gaseous SeHBr, name: bromohydridoselenium | ωB97M-V//ωB97X-D3(BJ) | cation energy change on optimisation from the neutral molecule's geometry -0.08 eV | anion relaxation energy (E_relaxed − E_neutral geometry) -1.21 eV
gaseous CoClBr2, name: dibromochlorocobalt | ωB97M-V//ωB97X-D3(BJ) (remark: an electronic state is unsure) | ΔE_relax (cation, neutral geometry → rearranged cation geometry) -0.94 eV
gaseous Sn(CH2Ph)Cl3, name: (benzyl)trichlorotin | ωB97M-V//ωB97X-D3(BJ) | cation energy change on optimisation from the neutral molecule's geometry -0.32 eV | anion relaxation energy (E_relaxed − E_neutral geometry) -1.44 eV
gaseous SF, name: sulfur monofluoride | ωB97M-V//ωB97X-D3(BJ) | cation energy change on optimisation from the neutral molecule's geometry -0.16 eV | anion relaxation energy (E_relaxed − E_neutral geometry) -0.18 eV